First-principles data

We ran r2SCAN on Pb at the Mg position in SrMg2Rh2 (space group I4/mmm) (1-in-10 replacement) and found that its density of states N(E) averaged over approximately E_F ± 0.4 eV is 0.393 states/eV per atom.
When InLaGa (space group P-62m) is calculated with PBEsol, the density of states N(E) averaged over approximately E_F ± 0.4 eV is 0.594 states/eV per atom.
We ran PBEsol on a neutral Pd vacancy defect (site 2 of 5) in Pd12AuSn3 (space group P4/mmm) (supercell of 32 atoms) and found that its density of states N(E) averaged over approximately E_F ± 0.4 eV is 0.727 states/eV per atom.
When HfPtNiZn (space group I-4m2) is calculated with r²SCAN+SOC, the density of states N(E) averaged over approximately E_F ± 0.4 eV is 0.430 states/eV per atom.
We ran PBEsol on a neutral Pb vacancy defect in Zr5Pb3As (space group P63/mcm) (supercell of 36 atoms) and found that its density of states N(E) averaged over approximately E_F ± 0.4 eV is 0.639 states/eV per atom.
When Hf at the Ru position in B2 TiRu (1-in-16 replacement) is calculated with PBEsol, the density of states N(E) averaged over approximately E_F ± 0.4 eV is 0.478 states/eV per atom.
When Ba2As (space group Pnma) is calculated with HSE06, the density of states N(E) averaged over approximately E_F ± 0.4 eV is 0.571 states/eV per atom.
We ran PBEsol on a neutral Sr vacancy defect in Ba5Sr2Ca5 (space group C2/m) (supercell of 36 atoms) and found that its density of states N(E) averaged over approximately E_F ± 0.4 eV is 1.508 states/eV per atom.
We ran HSE12s on Ti at the vanadium position in V2MoMn (space group Fm-3m) (25% Ti substitution) and found that its density of states N(E) averaged over approximately E_F ± 0.4 eV is 0.763 states/eV per atom.
We ran HSE06 on In8As3Sb5 (space group P-1) and found that its density of states N(E) averaged over approximately E_F ± 0.4 eV is 0.462 states/eV per atom.
We ran LDA on Sn at the In position (site 1 of 2) in Au2In2BiSb (space group P-4m2) (25% Sn substitution) and found that its density of states N(E) averaged over approximately E_F ± 0.4 eV is 0.438 states/eV per atom.
When a neutral Fe-on-Ni antisite defect (14-fold site) in YFe4Ni8 (space group C2/m) (supercell of 26 atoms) is calculated with HSE06, the density of states N(E) averaged over approximately E_F ± 0.4 eV is 0.236 states/eV per atom, the spin polarization ratio near the Fermi energy is 1.37 %, the total magnetic moment per cell is 40.03 μB and the largest atomic spin magnetic moment is 3.363 μB.
We ran rev-vdW-DF2 on a neutral Zn vacancy defect (site 2 of 2) in Rh4CuZn3 (space group I4/mmm) (supercell of 32 atoms) and found that its density of states N(E) averaged over approximately E_F ± 0.4 eV is 1.200 states/eV per atom.
When a neutral Zr vacancy defect (site 2 of 2) in Zr2TiRuN4 (space group P21/m) (supercell of 32 atoms) is calculated with HSEsol, the density of states N(E) averaged over approximately E_F ± 0.4 eV is 0.154 states/eV per atom.
When a neutral Au vacancy defect (site 2 of 3) in Au5Ag (space group P4/mmm) (supercell of 24 atoms) is calculated with PBEsol, the density of states N(E) averaged over approximately E_F ± 0.4 eV is 0.305 states/eV per atom.
When a neutral In vacancy defect in Pd2ZnIn (space group P4/mmm) (supercell of 32 atoms) is calculated with r²SCAN-L, the density of states N(E) averaged over approximately E_F ± 0.4 eV is 0.396 states/eV per atom.
When Rh at the Si position in Hf3Si2 (space group P4/mbm) (1-in-12 replacement) is calculated with HSE06, the density of states N(E) averaged over approximately E_F ± 0.4 eV is 0.529 states/eV per atom.
When Cr at the Mo position (site 2 of 3) in Nb9Mo7 (space group Pm-3m) (1-in-14 replacement) is calculated with r2SCAN, the density of states N(E) averaged over approximately E_F ± 0.4 eV is 0.773 states/eV per atom.
When Ga substituting for Zn in Y3ZnN (space group Pnma) (1 in 8) is calculated with PBEsol (remark: doubtful: the average over energy may be far from the value at the Fermi level itself, and can even change the other way), the density of states N(E) averaged over approximately E_F ± 0.4 eV is 0.418 states/eV per atom.
We ran HISS on In4N2PAs (space group P3m1) and found that its density of states N(E) averaged over approximately E_F ± 0.4 eV is 0.060 states/eV per atom.
When a neutral Ba vacancy defect in BaAgAl3 (space group I4mm) (supercell of 25 atoms) is calculated with HSE06, the density of states N(E) averaged over approximately E_F ± 0.4 eV is 0.386 states/eV per atom.
When Ge at the S position (site 1 of 2) in TaS2 (space group R-3m) (6.25% Ge substitution) is calculated with r²SCAN+rVV10+SOC, the density of states N(E) averaged over approximately E_F ± 0.4 eV is 0.440 states/eV per atom.
When SnSi8C (space group Cm) is calculated with LDA, the density of states N(E) averaged over approximately E_F ± 0.4 eV is 0.137 states/eV per atom.
We ran r²SCAN+SOC on S at the Te position in PdTeI (space group P42/mmc) (1-in-8 replacement) (remark: doubtful) and found that its density of states N(E) averaged over approximately E_F ± 0.4 eV is 0.409 states/eV per atom.
We ran WC on Fe5Ni7 (space group C2/m) and found that its density of states N(E) averaged over approximately E_F ± 0.4 eV is 0.934 states/eV per atom, its spin polarization ratio near the Fermi energy is -49.05 % and its largest atomic spin magnetic moment is 2.688 μB.
When a neutral Rh vacancy defect in MgRh2Si (space group Cmcm) (supercell of 24 atoms) is calculated with rev-vdW-DF2, the density of states N(E) averaged over approximately E_F ± 0.4 eV is 0.501 states/eV per atom.
When In at the Sn position in L21 ZrRu2Sn (1-in-8 replacement) is calculated with r2SCAN, the density of states N(E) averaged over approximately E_F ± 0.4 eV is 0.241 states/eV per atom.
We ran LDA on In3AlAsSb3 (space group P3m1) and found that its density of states N(E) averaged over approximately E_F ± 0.4 eV is 0.068 states/eV per atom.
When Cr3W3Pt2 (space group R32) is calculated with OFR2, the density of states N(E) averaged over approximately E_F ± 0.4 eV is 0.861 states/eV per atom, the spin polarization ratio near the Fermi energy is -5.36 % and the largest atomic spin magnetic moment is 1.210 μB.
When TaSn3S4Se4 (space group P2/m) is calculated with rVV10, the density of states N(E) averaged over approximately E_F ± 0.4 eV is 0.213 states/eV per atom.
When a neutral Al-on-Si antisite defect in LaAl2Si2 (space group P-3m1) (supercell of 45 atoms) is calculated with MS1, the density of states N(E) averaged over approximately E_F ± 0.4 eV is 0.319 states/eV per atom.
When Ag6Au (space group Fmmm) is calculated with r2SCAN, the density of states N(E) averaged over approximately E_F ± 0.4 eV is 0.256 states/eV per atom.